First-principles data

## CaNi2Ge2 in I4/mmm, r2SCAN structure
r2SCAN with spin–orbit coupling results
product of bulk resistivity and electron mean free path for current along a, with constant mean free path: 9.08 ×10⁻¹⁶ Ω m²
ρλ along the c axis at constant λ: 11.8 ×10⁻¹⁶ Ω m²
ρλ product (constant mean free path, from the direction-averaged conductivity): 9.84 ×10⁻¹⁶ Ω m²

## Al8Mo3 in C2/m, r2SCAN structure, axes b < a < c
r2SCAN results
remark: its Fermi surface is small, so slight doping could change this greatly; it has a gap, or nearly one, in some functional, so may be no metal
ρλ product (constant mean free path, from the direction-averaged conductivity): 454 ×10⁻¹⁶ Ω m²

## NbNiSi in Pnma, r2SCAN structure, axes b < a < c
HSE06 results
product of bulk resistivity and electron mean free path for current along a, with constant mean free path: 13.7 ×10⁻¹⁶ Ω m²
ρ₀λ product along b (constant mean free path approximation): 28.7 ×10⁻¹⁶ Ω m²
ρλ along the c axis at constant λ: 20.1 ×10⁻¹⁶ Ω m²
ρλ product (constant mean free path, from the direction-averaged conductivity): 19.0 ×10⁻¹⁶ Ω m²

## D024 ZrPd3 in P63/mmc, r2SCAN structure
PBEsol results
product of bulk resistivity and electron mean free path for current along a, with constant mean free path: 44.4 ×10⁻¹⁶ Ω m²
ρλ along the c axis at constant λ: 25.5 ×10⁻¹⁶ Ω m²
ρλ product (constant mean free path, from the direction-averaged conductivity): 35.6 ×10⁻¹⁶ Ω m²

## L12 TiIr3 in Pm-3m
PBEsol results
remark: not checked against measurements
ρ₀λ product (constant mean free path approximation): 7.65 ×10⁻¹⁶ Ω m²

## Heusler LuCu2In in Fm-3m
HSE06 results
remark: not checked against measurements
ρ₀λ product (constant mean free path approximation): 15.3 ×10⁻¹⁶ Ω m²

## Re3P4 in C2/m, r2SCAN structure, axes b < c < a
PBEsol results
ρλ product (constant mean free path, from the direction-averaged conductivity): 18.6 ×10⁻¹⁶ Ω m²

## hcp ruthenium in P63/mmc
r2SCAN (VASP) results
remark: not checked against measurements
product of bulk resistivity and electron mean free path for current along a, with constant mean free path: 5.17 ×10⁻¹⁶ Ω m²
ρλ along the c axis at constant λ: 3.83 ×10⁻¹⁶ Ω m²
product of bulk resistivity and electron mean free path, averaged over current directions, with constant mean free path: 4.63 ×10⁻¹⁶ Ω m²

## Nb2Se in C2/m, r2SCAN structure, axes b < c < a
r2SCAN results
ρλ product (constant mean free path, from the direction-averaged conductivity): 25.6 ×10⁻¹⁶ Ω m²

## PtBi2 in Pbca, r2SCAN structure, axes a < b < c
PBEsol results
remark: without dispersion, so weakly bound layers or chains may lie too far apart
product of bulk resistivity and electron mean free path for current along a, with constant mean free path: 38.7 ×10⁻¹⁶ Ω m²
ρ₀λ product along b (constant mean free path approximation): 36.6 ×10⁻¹⁶ Ω m²
ρλ along the c axis at constant λ: 34.4 ×10⁻¹⁶ Ω m²
ρλ product (constant mean free path, from the direction-averaged conductivity): 36.5 ×10⁻¹⁶ Ω m²

## Hf2GaSb3 in P-4m2, r2SCAN structure
r2SCAN with spin–orbit coupling results
product of bulk resistivity and electron mean free path for current along a, with constant mean free path: 15.6 ×10⁻¹⁶ Ω m²
ρλ along the c axis at constant λ: 67.3 ×10⁻¹⁶ Ω m²
ρλ product (constant mean free path, from the direction-averaged conductivity): 21.0 ×10⁻¹⁶ Ω m²

## NiAsSe in P213, r2SCAN structure
LAK results
ρ₀λ product (constant mean free path approximation): 16.5 ×10⁻¹⁶ Ω m²

## fcc calcium in Fm-3m
HSE06 results
remark: not checked against measurements
ρ₀λ product (constant mean free path approximation): 12.9 ×10⁻¹⁶ Ω m²

## Ba2Pd in Pnma, r2SCAN structure, axes b < a < c
HSE06 results
product of bulk resistivity and electron mean free path for current along a, with constant mean free path: 28.1 ×10⁻¹⁶ Ω m²
ρ₀λ product along b (constant mean free path approximation): 32.9 ×10⁻¹⁶ Ω m²
ρλ along the c axis at constant λ: 56.6 ×10⁻¹⁶ Ω m²
ρλ product (constant mean free path, from the direction-averaged conductivity): 35.9 ×10⁻¹⁶ Ω m²

## ZrPtGe in Pnma, r2SCAN structure, axes b < a < c
r2SCAN with spin–orbit coupling results
remark: its Fermi surface is small, so slight doping could change this greatly
product of bulk resistivity and electron mean free path for current along a, with constant mean free path: 234 ×10⁻¹⁶ Ω m²
ρ₀λ product along b (constant mean free path approximation): 151 ×10⁻¹⁶ Ω m²
ρλ along the c axis at constant λ: 262 ×10⁻¹⁶ Ω m²
ρλ product (constant mean free path, from the direction-averaged conductivity): 204 ×10⁻¹⁶ Ω m²

## Ti2Ni2In in P42/mnm, r2SCAN structure
r2SCAN with spin–orbit coupling results
product of bulk resistivity and electron mean free path for current along a, with constant mean free path: 28.0 ×10⁻¹⁶ Ω m²
ρλ along the c axis at constant λ: 8.91 ×10⁻¹⁶ Ω m²
ρλ product (constant mean free path, from the direction-averaged conductivity): 16.3 ×10⁻¹⁶ Ω m²

## face-centered cubic thallium, r2SCAN structure
HSE06 results
remark: the lattice has imaginary phonons at 295 K in one or more functionals
ρ₀λ product (constant mean free path approximation): 8.14 ×10⁻¹⁶ Ω m²

## Sc2Rh5GaB2 in P4/mbm, r2SCAN structure
LAK results
product of bulk resistivity and electron mean free path for current along a, with constant mean free path: 41.3 ×10⁻¹⁶ Ω m²
ρλ along the c axis at constant λ: 19.1 ×10⁻¹⁶ Ω m²
ρλ product (constant mean free path, from the direction-averaged conductivity): 29.8 ×10⁻¹⁶ Ω m²

## NbRh3 in P63/mmc
RPBE results
remark: not checked against measurements
product of bulk resistivity and electron mean free path for current along a, with constant mean free path: 10.0 ×10⁻¹⁶ Ω m²
ρλ along the c axis at constant λ: 8.30 ×10⁻¹⁶ Ω m²
product of bulk resistivity and electron mean free path, averaged over current directions, with constant mean free path: 9.38 ×10⁻¹⁶ Ω m²

## LaRh3Si2 in P6/mmm
r2SCAN with spin–orbit coupling results
remark: not checked against measurements; the lattice has imaginary phonons at 295 K in one or more functionals
product of bulk resistivity and electron mean free path for current along a, with constant mean free path: 41.4 ×10⁻¹⁶ Ω m²
ρλ along the c axis at constant λ: 8.29 ×10⁻¹⁶ Ω m²
product of bulk resistivity and electron mean free path, averaged over current directions, with constant mean free path: 17.8 ×10⁻¹⁶ Ω m²

## MoZn7 in Fm-3m, r2SCAN structure
PBEsol results
ρ₀λ product (constant mean free path approximation): 17.6 ×10⁻¹⁶ Ω m²

## BaPb in Cmcm, r2SCAN structure, axes c < a < b
r2SCAN with spin–orbit coupling results
product of bulk resistivity and electron mean free path for current along a, with constant mean free path: 58.2 ×10⁻¹⁶ Ω m²
ρ₀λ product along b (constant mean free path approximation): 186 ×10⁻¹⁶ Ω m²
ρλ along the c axis at constant λ: 39.9 ×10⁻¹⁶ Ω m²
ρλ product (constant mean free path, from the direction-averaged conductivity): 63.0 ×10⁻¹⁶ Ω m²

## SrHg2 in P6/mmm, r2SCAN structure
LAK results
remark: the lattice has imaginary phonons at 295 K in one or more functionals
product of bulk resistivity and electron mean free path for current along a, with constant mean free path: 16.6 ×10⁻¹⁶ Ω m²
ρλ along the c axis at constant λ: 17.4 ×10⁻¹⁶ Ω m²
ρλ product (constant mean free path, from the direction-averaged conductivity): 16.9 ×10⁻¹⁶ Ω m²

## CsCl-type MgPd in Pm-3m, r2SCAN structure
HSE06 results
remark: the lattice has imaginary phonons at 295 K in one or more functionals
ρ₀λ product (constant mean free path approximation): 8.10 ×10⁻¹⁶ Ω m²

## Cu3Au-type TiPt3, r2SCAN structure
HSE06 results
ρ₀λ product (constant mean free path approximation): 50.2 ×10⁻¹⁶ Ω m²

## LiIr in P-6m2, r2SCAN structure
PBEsol results
product of bulk resistivity and electron mean free path for current along a, with constant mean free path: 5.33 ×10⁻¹⁶ Ω m²
ρλ along the c axis at constant λ: 856 ×10⁻¹⁶ Ω m²
ρλ product (constant mean free path, from the direction-averaged conductivity): 7.97 ×10⁻¹⁶ Ω m²

## L10 TiGa
TASK results
remark: not checked against measurements
product of bulk resistivity and electron mean free path for current along a, with constant mean free path: 9.01 ×10⁻¹⁶ Ω m²
ρλ along the c axis at constant λ: 12.2 ×10⁻¹⁶ Ω m²
product of bulk resistivity and electron mean free path, averaged over current directions, with constant mean free path: 9.87 ×10⁻¹⁶ Ω m²

## Au3Cd in Pm-3m
PBEsol results
remark: not checked against measurements
ρ₀λ product (constant mean free path approximation): 8.85 ×10⁻¹⁶ Ω m²

## LuCuSn in P63mc, r2SCAN structure
LAK results
product of bulk resistivity and electron mean free path for current along a, with constant mean free path: 46.7 ×10⁻¹⁶ Ω m²
ρλ along the c axis at constant λ: 110 ×10⁻¹⁶ Ω m²
ρλ product (constant mean free path, from the direction-averaged conductivity): 57.8 ×10⁻¹⁶ Ω m²

## Hf3Si2 in P4/mbm, r2SCAN structure
r2SCAN with spin–orbit coupling results
product of bulk resistivity and electron mean free path for current along a, with constant mean free path: 17.7 ×10⁻¹⁶ Ω m²
ρλ along the c axis at constant λ: 11.7 ×10⁻¹⁶ Ω m²
ρλ product (constant mean free path, from the direction-averaged conductivity): 15.2 ×10⁻¹⁶ Ω m²

## ZrRu2 in P63/mmc, r2SCAN structure
r2SCAN results
product of bulk resistivity and electron mean free path for current along a, with constant mean free path: 16.8 ×10⁻¹⁶ Ω m²
ρλ along the c axis at constant λ: 11.8 ×10⁻¹⁶ Ω m²
ρλ product (constant mean free path, from the direction-averaged conductivity): 14.7 ×10⁻¹⁶ Ω m²

## alpha-ZrSi in Pnma, r2SCAN structure, axes b < c < a
PBEsol results
product of bulk resistivity and electron mean free path for current along a, with constant mean free path: 28.9 ×10⁻¹⁶ Ω m²
ρ₀λ product along b (constant mean free path approximation): 30.4 ×10⁻¹⁶ Ω m²
ρλ along the c axis at constant λ: 29.7 ×10⁻¹⁶ Ω m²
ρλ product (constant mean free path, from the direction-averaged conductivity): 29.7 ×10⁻¹⁶ Ω m²